[hybrid DFT (HSE06)] Pb3Zn2CdS3Se3 (space group Cm): mean distance from the Pb site to its 4 nearest neighbours = 2.882 Å
[PET-OMat-S (machine-learned potential)] Y2CoFeCSi2 (space group Cm): volume = 15.3 Å³/atom
[DFT (PBEsol)] Nb6NiPt (space group Pm-3): bulk modulus = 210 GPa
[DFT (r2SCAN)] HfScRu (space group Pmmm), +1.5% uniaxial strain along [010]: volume = 18.8 Å³/atom
[WC] VTiTaO6 (space group P42nm): largest spin moment on one atom = 1.522 μB
[PET-OMAD-S (machine-learned potential)] TlHgSbBr6 (space group P312): elastic constant C44 = 5.84 GPa, Poisson's ratio (Hill average) = 0.377, longitudinal speed of sound in a polycrystal = 2.064 km/s, transverse speed of sound in a polycrystal = 0.918 km/s, elastic Debye temperature = 94.25 K
[LAK] Ta2Si (space group I4/mmm): volume = 16.9 Å³/atom
[DFT (PBEsol)] FeCoMn (space group Pnma) (remark: without LO-TO splitting): top optical phonon = 337 cm-1
[DFT (PBEsol)] Fe2Pt3Co7 (space group C2/m): bulk modulus = 235 GPa
[MVS] ordered SrCaSi0.5Ge0.5 (space group Imma), +1.5% (001) biaxial strain: hole mass (harmonic mean over directions) = 0.592 m_e
[DFT (PBEsol)] 4H hexagonal Ag, uniaxially strained by +1% along [11-20]: density of states within about 0.2 eV of the Fermi level = 0.271 states/eV per atom, mean Fermi velocity = 13.67 10⁵ m/s, energy relative to the unstrained cell = 0.207 meV/atom, uniaxial stress, positive in tension = 0.602 GPa
[hybrid DFT (HSE06)] Sr3Lu2O5Te (space group P4/mmm), using the Sr3Sc2O5Te cell parameters: theoretical smallest direct gap = 3.211 eV, elastic constant C11 = 124.2 GPa, elastic constant C12 = 222.2 GPa, elastic constant C13 = 82.69 GPa, elastic constant C33 = 130.9 GPa, elastic constant C44 = 38.15 GPa